Computed values

K2Ag3BH4 (space group #143) by r2SCAN+rVV10 -> crystal density 3.67 g/cm^3, energy relative to competing phases 70 meV/atom, cohesive energy 2.91 eV atom⁻¹, N(EF) 0.14 per eV per atom
Ta4C3 (space group #221) by r²SCAN -> crystal density 14.56 g/cm^3, energy relative to competing phases 180 meV/atom, cohesive energy 8.34 eV atom⁻¹, N(EF) 0.51 per eV per atom